First-principles data

According to r²SCAN+D3(BJ), AgH₄C₂N₃Se₂ (P2₁/c) has a lowest optical phonon at the zone centre (negative if imaginary) of 21.41 cm⁻¹, a mean electronic relative permittivity of 3.896 and a long-wavelength refractive index (mean over directions) of 1.974. According to BEEF-vdW, carbon dioxide-III has a lowest optical phonon at the zone centre (negative if imaginary) of 55.96 cm⁻¹. At the MACE-MPA-0 (machine-learned potential) level, the Ni-Au-In compound NiAuIn₃ (P2/m) shows a lowest optical phonon at the zone centre (negative if imaginary) of 38.62 cm⁻¹. At the SevenNet-0 (machine-learned potential) level, HfAsO₄F (C2/m) shows a lowest optical phonon at the zone centre (negative if imaginary) of 78.26 cm⁻¹. At the PET-OMat-S (machine-learned potential) level, the Al-Ni-Ru compound Al₃NiRu (P3m1) shows a lowest optical phonon at the zone centre (negative if imaginary) of 182.0 cm⁻¹. At the Stillinger-Weber (force field) level, Cd₆S₃SeTe₂ (Cm) shows a lowest optical phonon at the zone centre (negative if imaginary) of 59.85 cm⁻¹. At the PET-OMAD-S (machine-learned potential) level, the Ta-Nb compound Ta₄Nb₅ (I4/mmm) shows a lowest optical phonon at the zone centre (negative if imaginary) of 74.64 cm⁻¹. According to PET-OMAD-S+D3(BJ) (machine-learned potential), PtSnSSe₃ (Cm) (remark: doubtful: it relaxed to a cell whose proportions differ from the given one's by over 8%) has a lowest optical phonon at the zone centre (negative if imaginary) of 81.62 cm⁻¹. At the MACE-MPA-0 (machine-learned potential) level, the magnesium manganese zinc nitride MgMnZn₂N (P4/mmm) (remark: not the ground state) shows a lowest optical phonon at the zone centre (negative if imaginary) of -54.45 cm⁻¹. According to rVV10, C7H8Se (P21) (at 1 GPa) has a lowest optical phonon at the zone centre (negative if imaginary) of 39.65 cm⁻¹. At the r2SCAN level, LuIrAl (P-62m) (-1.2% biaxial strain in the (0001) plane) shows a lowest optical phonon at the zone centre (negative if imaginary) of 76.56 cm⁻¹. According to PET-OMat-S (machine-learned potential), Ni₅GeAs (P4/mmm) has a lowest optical phonon at the zone centre (negative if imaginary) of 140.5 cm⁻¹.